Simulation summary

With r2SCAN, we obtain for Nb5Pt3B (space group P63/mcm) a ρ of 12.35 g/cm3, a signed distance to the hull of all other phases (positive above) of 43 meV/atom, a cohesive energy of 6.80 eV atom⁻¹ and an electronic density of states at the Fermi level N(E$_F$) of 0.74 per eV per atom.
With r2SCAN, we obtain for zinc-blende Ge$_{0.5}$Si$_{0.5}$ a ρ of 3.92 g/cm3, a signed distance to the hull of all other phases (positive above) of 13 meV/atom and a cohesive energy of 4.26 eV atom⁻¹.
Calculations on KFeO$_2$ (space group R$\bar{3}$m, No. 166) with r2SCAN yield a ρ of 4.24 g/cm3, a signed distance to the hull of all other phases (positive above) of 184 meV/atom and a cohesive energy of 4.42 eV atom⁻¹.
Calculations on PdSeS (space group P2$_1$, No. 4) with r2SCAN+rVV10 yield a ρ of 5.85 g/cm3, a signed distance to the hull of all other phases (positive above) of 17 meV/atom and a cohesive energy of 3.72 eV atom⁻¹.
With r2SCAN, we obtain for SrPd$_3$Al$_2$ (space group P6/mmm, No. 191) a ρ of 6.91 g/cm3, a cohesive energy of 4.40 eV atom⁻¹ and an electronic density of states at the Fermi level N(E$_F$) of 0.22 per eV per atom.
Calculations on KCr(C2O4)2·2H2O (space group C2/m) with r2SCAN+U+rVV10 yield a ρ of 2.23 g/cm3 and a signed distance to the hull of all other phases (positive above) of 58 meV/atom.
Calculations on CsNp$_2$O$_7$ (space group P2$_1$, No. 4) with r2SCAN yield a ρ of 6.61 g/cm3, a signed distance to the hull of all other phases (positive above) of 18 meV/atom and a cohesive energy of 5.65 eV atom⁻¹.
Calculations on Pa$_2$Sc$_2$ZrPt$_5$ (space group Cmcm, No. 63) with r2SCAN yield a ρ of 13.27 g/cm3, a cohesive energy of 6.65 eV atom⁻¹ and an electronic density of states at the Fermi level N(E$_F$) of 0.937 per eV per atom.
Calculations on Na$_2$MnO$_4$ (space group Cmcm, No. 63) with r2SCAN+U yield a ρ of 2.91 g/cm3 and a signed distance to the hull of all other phases (positive above) of 63 meV/atom.
Calculations on Fe$_2$MnGe (space group Fm$\bar{3}$m, No. 225) with PBE yield a ρ of 8.59 g/cm3, a signed distance to the hull of all other phases (positive above) of -10 meV/atom, a cohesive energy of 4.47 eV atom⁻¹ and an electronic density of states at the Fermi level N(E$_F$) of 0.75 per eV per atom.
Calculations on Sm$_2$Cu$_2$Cd (space group P4/mbm, No. 127) with r2SCAN yield a ρ of 8.17 g/cm3, a signed distance to the hull of all other phases (positive above) of 11 meV/atom and an electronic density of states at the Fermi level N(E$_F$) of 0.90 per eV per atom.
Calculations on AgNiCoF6 (space group Cccm) with r2SCAN+U yield a ρ of 4.79 g/cm3.